When Mg₅Au in No. 155 is calculated with GGA-PBEsol, the heat of formation is -0.19 eV atom⁻¹.
When Li₂AgBi in No. 221 is calculated with LDA, the heat of formation is -0.30 eV atom⁻¹.